Computed values

YCoGeO5 in Pbam, (211) surface, no spin | r2SCAN meta-GGA | γ$_{surf}$: 1.6 J/m²
Mg$_8$Ge$_3$SiO$_{16}$ in P$\bar{4}$m2, tetragonal | r2SCAN meta-GGA | ρ: 4.19 g/cm^3 | E$_{compound}$ − E$_{competing}$ phases: 15 meV atom⁻¹ | cohesive energy: 5.37 eV per atom
MoB$_2$O$_6$ in P2$_1$, monoclinic | r2SCAN+rVV10 | volume per atom: 11 Å³ per atom
Ba$_2$Sr$_3$BiCuTi$_5$O$_{18}$ in P3, trigonal | r2SCAN meta-GGA (remark: the magnetic order is undecided) | site magnetic moment (max.): 1.02 μ_B | saturation magnetic polarisation J$_s$: 0.06 T | energy of the lowest non-ferromagnetic order relative to the ferromagnetic state: 0.0 meV per magnetic atom
CsRh$_3$O$_6$ in C2/m, monoclinic | r2SCAN meta-GGA | rigidity modulus: 43 GPa | modulus of elasticity: 114 GPa
monoclinic YBiMgSiO6 in Pc, #7 | r2SCAN meta-GGA | rigidity modulus: 94 GPa | modulus of elasticity: 241 GPa
MoB$_6$O$_{12}$ in R$\bar{3}$, rhombohedral | r2SCAN+rVV10 | volume per atom: 11 Å³ per atom
corderoite (Hg$_3$S$_2$Cl$_2$) | r2SCAN+rVV10 | ρ: 6.84 g/cm^3 | E$_{compound}$ − E$_{competing}$ phases: -60 meV atom⁻¹ | cohesive energy: 2.11 eV per atom [lab value: density = 6.827 g/cm³ (corderoite, from X-ray cell)]
LaI$_2$Cl (100) in P2$_1$/m, monoclinic | r2SCAN+rVV10 | γ$_{surf}$: 0.2 J/m²
ordered InAs$_{0.875}$P$_{0.125}$ in F$\bar{4}$3m, cubic | r2SCAN+rVV10 | lowest antisite pair formation energy: 2.72 eV
double perovskite NaLa$_2$TaO$_6$ | HSE06 hybrid DFT | computed band gap: 5.8 eV
NbCoSi (100) in F$\bar{4}$3m, cubic, spin-restricted | r2SCAN meta-GGA | γ$_{surf}$: 3.0 J/m²